Calculated properties

beta-trisilicon tetranitride (P6$_3$/m, no. 176), $\mathrm{Cr_{Si}}$ defect, charge -2, spin 2, about Cs symmetry, nucleus: N with 2 Si at 1.66 Å and 1 Cr at 1.96 Å, 1.96 Å from the atom with the most spin by hybrid DFT (HSE06) => isotropic ¹⁴N hfcc -3.14 MHz, ¹⁴N anisotropic hyperfine constant b (A∥ = a + 2b) 0.40 MHz, spin density integrated over the atom's Voronoi cell 0.061 electrons, atomic s spin population ρ$_s$ (PAW sphere) -0.004 electrons, l = 1 component of the spin population in the atom's PAW sphere -0.001 electrons